DFT results

- Cd1 I1(0001) (R$\bar{3}$m, no. 166): r2SCAN IP 5.99 eV
- BaLa4Ti4O15 (P-3): r2SCAN, of the electrons alone, at long wavelengths n$_{max}$ − n$_{min}$ 0.189, optical index n 2.291